| compound | space group | functional | magnetic moment [μB per atom] |
|---|---|---|---|
| LaSiBO5 stillwellite | #144 | hybrid DFT (HSE06) | 0.00 |